{"compound": "atomic Cl adsorbed on Si-terminated NiSi2(111)", "method": "optB88-vdW//rev-vdW-DF2", "remark": "the same calculation in rev-vdW-DF2 missed its lab check on binding energies", "harmonic free energy of adsorption at 10 Pa (200 °C) [eV]": -2.59, "harmonic free energy of adsorption at 10 Pa (300 °C) [eV]": -2.39, "harmonic free energy of adsorption at 10 Pa (400 °C) [eV]": -2.19}
{"compound": "C2H4 adsorbed on Si-terminated IrSi(011) (axes b < a < c)", "method": "rev-vdW-DF2", "remark": "this method missed its lab check on binding energies", "harmonic free energy of adsorption at 10 Pa (200 °C) [eV]": 0.11, "harmonic free energy of adsorption at 10 Pa (300 °C) [eV]": 0.37, "harmonic free energy of adsorption at 10 Pa (400 °C) [eV]": 0.62}
{"compound": "Al(CH3)2F adspecies on the Al termination of RuAl(100)", "method": "optB88-vdW//rev-vdW-DF2", "remark": "the same calculation in rev-vdW-DF2 missed its lab check on binding energies", "harmonic free energy of adsorption at 10 Pa (200 °C) [eV]": -0.48, "harmonic free energy of adsorption at 10 Pa (300 °C) [eV]": -0.19, "harmonic free energy of adsorption at 10 Pa (400 °C) [eV]": 0.10}
{"compound": "Al(CH3)2F adsorbate on γ-phase TiAl(110) with Al termination", "method": "r²SCAN+rVV10//rev-vdW-DF2", "remark": "the same calculation in rev-vdW-DF2 missed its lab check on binding energies; the slab's lower magnetic state isn't used", "harmonic free energy of adsorption at 10 Pa (200 °C) [eV]": -0.27, "harmonic free energy of adsorption at 10 Pa (300 °C) [eV]": 0.01, "harmonic free energy of adsorption at 10 Pa (400 °C) [eV]": 0.29}
{"compound": "Al(CH2CHCH2)Cl2 adsorbed on the Al/Co-terminated CoAl(110) surface", "method": "r²SCAN+rVV10//rev-vdW-DF2", "remark": "the same calculation in rev-vdW-DF2 missed its lab check on binding energies; some starts fell apart, so it may be short-lived; the slab's lower magnetic state isn't used", "harmonic free energy of adsorption at 10 Pa (200 °C) [eV]": -1.82, "harmonic free energy of adsorption at 10 Pa (300 °C) [eV]": -1.52, "harmonic free energy of adsorption at 10 Pa (400 °C) [eV]": -1.22}
{"compound": "AlHCl2 adsorbed on Al/Ni-terminated NiAl(110)", "method": "rev-vdW-DF2", "remark": "this method missed its lab check on binding energies", "harmonic free energy of adsorption at 10 Pa (200 °C) [eV]": -0.65, "harmonic free energy of adsorption at 10 Pa (300 °C) [eV]": -0.39, "harmonic free energy of adsorption at 10 Pa (400 °C) [eV]": -0.14}
{"compound": "SiF2 on Mo(110)", "method": "RPBE//rev-vdW-DF2", "remark": "the same calculation in rev-vdW-DF2 missed its lab check on binding energies", "harmonic free energy of adsorption at 10 Pa (200 °C) [eV]": -0.66, "harmonic free energy of adsorption at 10 Pa (300 °C) [eV]": -0.42, "harmonic free energy of adsorption at 10 Pa (400 °C) [eV]": -0.17}
{"compound": "Al(Me-amd)(CH3)2 adsorbed on Co(0001)", "system": "Me-amd: N,N'-dimethylacetamidinate", "method": "optB88-vdW//rev-vdW-DF2", "remark": "the same calculation in rev-vdW-DF2 missed its lab check on binding energies", "harmonic free energy of adsorption at 10 Pa (200 °C) [eV]": -0.08, "harmonic free energy of adsorption at 10 Pa (300 °C) [eV]": 0.27, "harmonic free energy of adsorption at 10 Pa (400 °C) [eV]": 0.60}
{"compound": "cyclo[C(CH2)CHCHCHCH]* on Ir(211)", "method": "rev-vdW-DF2", "remark": "this method missed its lab check on binding energies", "harmonic free energy of adsorption at 10 Pa (200 °C) [eV]": -2.59, "harmonic free energy of adsorption at 10 Pa (300 °C) [eV]": -2.30, "harmonic free energy of adsorption at 10 Pa (400 °C) [eV]": -2.00}
{"compound": "adsorbed CuI on Al-terminated θ-CuAl2(001)", "method": "r²SCAN+rVV10//rev-vdW-DF2", "remark": "the same calculation in rev-vdW-DF2 missed its lab check on binding energies", "harmonic free energy of adsorption at 10 Pa (200 °C) [eV]": -2.30, "harmonic free energy of adsorption at 10 Pa (300 °C) [eV]": -2.05, "harmonic free energy of adsorption at 10 Pa (400 °C) [eV]": -1.81}
{"compound": "HCl adsorbed on the Ni/Si-terminated NiSi(111) surface", "method": "optB88-vdW//rev-vdW-DF2", "remark": "the same calculation in rev-vdW-DF2 missed its lab check on binding energies", "harmonic free energy of adsorption at 10 Pa (200 °C) [eV]": 0.66, "harmonic free energy of adsorption at 10 Pa (300 °C) [eV]": 0.86, "harmonic free energy of adsorption at 10 Pa (400 °C) [eV]": 1.05}
{"compound": "Ru(dmpd)2 adsorbed on Ru(10-11)", "system": "dmpd: 2,4-dimethylpentadienyl", "method": "rev-vdW-DF2", "remark": "this method missed its lab check on binding energies", "harmonic free energy of adsorption at 10 Pa (200 °C) [eV]": -0.05, "harmonic free energy of adsorption at 10 Pa (300 °C) [eV]": 0.23, "harmonic free energy of adsorption at 10 Pa (400 °C) [eV]": 0.50}
{"compound": "RhCp(CO)2 adsorbed on Rh(111)", "method": "RPBE//rev-vdW-DF2", "remark": "the same calculation in rev-vdW-DF2 missed its lab check on binding energies", "harmonic free energy of adsorption at 10 Pa (200 °C) [eV]": -0.02, "harmonic free energy of adsorption at 10 Pa (300 °C) [eV]": 0.27, "harmonic free energy of adsorption at 10 Pa (400 °C) [eV]": 0.55}
{"compound": "CH3NH2 adspecies on the Al termination of Al3Ti(110)", "method": "rev-vdW-DF2", "remark": "this method missed its lab check on binding energies", "harmonic free energy of adsorption at 10 Pa (200 °C) [eV]": 0.20, "harmonic free energy of adsorption at 10 Pa (300 °C) [eV]": 0.44, "harmonic free energy of adsorption at 10 Pa (400 °C) [eV]": 0.68}
{"compound": "adsorbed SiClI3 on Si-terminated tetragonal MoSi2(112)", "method": "optB88-vdW//rev-vdW-DF2", "remark": "the same calculation in rev-vdW-DF2 missed its lab check on binding energies; an adsorbate has partly split", "harmonic free energy of adsorption at 10 Pa (200 °C) [eV]": -0.81, "harmonic free energy of adsorption at 10 Pa (300 °C) [eV]": -0.56, "harmonic free energy of adsorption at 10 Pa (400 °C) [eV]": -0.32}
{"compound": "adsorbed SiBr4 on Si-terminated tetragonal WSi2(112)", "method": "r²SCAN+rVV10//rev-vdW-DF2", "remark": "the same calculation in rev-vdW-DF2 missed its lab check on binding energies", "harmonic free energy of adsorption at 10 Pa (200 °C) [eV]": 0.73, "harmonic free energy of adsorption at 10 Pa (300 °C) [eV]": 0.98, "harmonic free energy of adsorption at 10 Pa (400 °C) [eV]": 1.23}
{"compound": "Al(CH3)2I adspecies on the Al termination of Al3Ta(110)", "method": "rev-vdW-DF2", "remark": "this method missed its lab check on binding energies; some starts fell apart, so it may be short-lived", "harmonic free energy of adsorption at 10 Pa (200 °C) [eV]": -0.20, "harmonic free energy of adsorption at 10 Pa (300 °C) [eV]": 0.08, "harmonic free energy of adsorption at 10 Pa (400 °C) [eV]": 0.36}
{"compound": "SiCl3CH3 bound to the Si-terminated (210) face of HfSi (unit cell with b < c < a)", "method": "rev-vdW-DF2", "remark": "this method missed its lab check on binding energies", "harmonic free energy of adsorption at 10 Pa (200 °C) [eV]": 0.52, "harmonic free energy of adsorption at 10 Pa (300 °C) [eV]": 0.76, "harmonic free energy of adsorption at 10 Pa (400 °C) [eV]": 1.00}
{"compound": "SiH4 adsorbate on Si-terminated RhSi(011) with the MnP structure (lattice axes b < a < c)", "method": "r²SCAN+rVV10//rev-vdW-DF2", "remark": "the same calculation in rev-vdW-DF2 missed its lab check on binding energies", "harmonic free energy of adsorption at 10 Pa (200 °C) [eV]": 0.56, "harmonic free energy of adsorption at 10 Pa (300 °C) [eV]": 0.78, "harmonic free energy of adsorption at 10 Pa (400 °C) [eV]": 0.99}
{"compound": "NO adsorbed on the Co/Si-terminated CoSi(100) surface", "method": "r²SCAN+rVV10//rev-vdW-DF2", "remark": "the same calculation in rev-vdW-DF2 missed its lab check on binding energies; the slab's lower magnetic state isn't used", "harmonic free energy of adsorption at 10 Pa (200 °C) [eV]": -1.34, "harmonic free energy of adsorption at 10 Pa (300 °C) [eV]": -1.10, "harmonic free energy of adsorption at 10 Pa (400 °C) [eV]": -0.87}
{"compound": "Al(CH3CH(CH2)CH3)2(N(CH3)2) adsorbed on Al/Sc-terminated Al3Sc(111)", "method": "optB88-vdW//rev-vdW-DF2", "remark": "the same calculation in rev-vdW-DF2 missed its lab check on binding energies", "harmonic free energy of adsorption at 10 Pa (200 °C) [eV]": -0.57, "harmonic free energy of adsorption at 10 Pa (300 °C) [eV]": -0.25, "harmonic free energy of adsorption at 10 Pa (400 °C) [eV]": 0.07}
{"compound": "CH3Cl adsorbed on N-terminated ε-TaN(10-11)", "method": "optB88-vdW//rev-vdW-DF2", "remark": "the same calculation in rev-vdW-DF2 missed its lab check on binding energies", "harmonic free energy of adsorption at 10 Pa (200 °C) [eV]": -0.06, "harmonic free energy of adsorption at 10 Pa (300 °C) [eV]": 0.16, "harmonic free energy of adsorption at 10 Pa (400 °C) [eV]": 0.38}
{"compound": "SiH3CH3 adsorbed on Ru/Si-terminated CsCl-type RuSi(110)", "method": "RPBE//rev-vdW-DF2", "remark": "the same calculation in rev-vdW-DF2 missed its lab check on binding energies", "harmonic free energy of adsorption at 10 Pa (200 °C) [eV]": 0.31, "harmonic free energy of adsorption at 10 Pa (300 °C) [eV]": 0.55, "harmonic free energy of adsorption at 10 Pa (400 °C) [eV]": 0.80}
{"compound": "CoF2 adspecies on the Si termination of CoSi2(111)", "method": "optB88-vdW//rev-vdW-DF2", "remark": "the same calculation in rev-vdW-DF2 missed its lab check on binding energies; some starts fell apart, so it may be short-lived", "harmonic free energy of adsorption at 10 Pa (200 °C) [eV]": -1.71, "harmonic free energy of adsorption at 10 Pa (300 °C) [eV]": -1.45, "harmonic free energy of adsorption at 10 Pa (400 °C) [eV]": -1.20}
{"compound": "Cu(111)-adsorbed Si(CH3)3(OC(CH3)(CHC(CH3)(O)))", "method": "r²SCAN+rVV10//rev-vdW-DF2", "remark": "the same calculation in rev-vdW-DF2 missed its lab check on binding energies", "harmonic free energy of adsorption at 10 Pa (200 °C) [eV]": 0.10, "harmonic free energy of adsorption at 10 Pa (300 °C) [eV]": 0.40, "harmonic free energy of adsorption at 10 Pa (400 °C) [eV]": 0.69}
{"compound": "F adatom on the Si-terminated (10-12) surface of TaSi2", "method": "rev-vdW-DF2", "remark": "this method missed its lab check on binding energies", "harmonic free energy of adsorption at 10 Pa (200 °C) [eV]": -4.08, "harmonic free energy of adsorption at 10 Pa (300 °C) [eV]": -3.87, "harmonic free energy of adsorption at 10 Pa (400 °C) [eV]": -3.67}
{"compound": "CH3 adsorbed on Si-terminated PtSi(011) (axes b < a < c)", "method": "RPBE//rev-vdW-DF2", "remark": "the same calculation in rev-vdW-DF2 missed its lab check on binding energies", "harmonic free energy of adsorption at 10 Pa (200 °C) [eV]": -1.41, "harmonic free energy of adsorption at 10 Pa (300 °C) [eV]": -1.17, "harmonic free energy of adsorption at 10 Pa (400 °C) [eV]": -0.94}
{"compound": "CH3I adsorbed on Al/Rh-terminated RhAl(110)", "method": "rev-vdW-DF2", "remark": "this method missed its lab check on binding energies", "harmonic free energy of adsorption at 10 Pa (200 °C) [eV]": 0.21, "harmonic free energy of adsorption at 10 Pa (300 °C) [eV]": 0.43, "harmonic free energy of adsorption at 10 Pa (400 °C) [eV]": 0.65}
{"compound": "MoO2Br2 on β-Mo2N(001) with both Mo and N atoms in the terminating layer", "method": "optB88-vdW//rev-vdW-DF2", "remark": "the same calculation in rev-vdW-DF2 missed its lab check on binding energies", "harmonic free energy of adsorption at 10 Pa (200 °C) [eV]": -4.03, "harmonic free energy of adsorption at 10 Pa (300 °C) [eV]": -3.73, "harmonic free energy of adsorption at 10 Pa (400 °C) [eV]": -3.43}
{"compound": "SiCl3N(CH3)2 bound to the Si-terminated (210) face of TiSi (unit cell with b < c < a)", "method": "r²SCAN+rVV10//rev-vdW-DF2", "remark": "the same calculation in rev-vdW-DF2 missed its lab check on binding energies", "harmonic free energy of adsorption at 10 Pa (200 °C) [eV]": 0.44, "harmonic free energy of adsorption at 10 Pa (300 °C) [eV]": 0.70, "harmonic free energy of adsorption at 10 Pa (400 °C) [eV]": 0.97}
{"compound": "Si2H6 on (131)-oriented C54 TiSi2 with a mixed Si/Ti terminating layer (crystal axes chosen so that a < b < c)", "method": "r²SCAN+rVV10//rev-vdW-DF2", "remark": "the same calculation in rev-vdW-DF2 missed its lab check on binding energies", "harmonic free energy of adsorption at 10 Pa (200 °C) [eV]": -0.54, "harmonic free energy of adsorption at 10 Pa (300 °C) [eV]": -0.29, "harmonic free energy of adsorption at 10 Pa (400 °C) [eV]": -0.04}
{"compound": "chd adsorbed on Si-terminated Mo3Si(110)", "system": "chd: 1,3-cyclohexadiene", "method": "r²SCAN+rVV10//rev-vdW-DF2", "remark": "the same calculation in rev-vdW-DF2 missed its lab check on binding energies", "harmonic free energy of adsorption at 10 Pa (200 °C) [eV]": -0.12, "harmonic free energy of adsorption at 10 Pa (300 °C) [eV]": 0.17, "harmonic free energy of adsorption at 10 Pa (400 °C) [eV]": 0.45}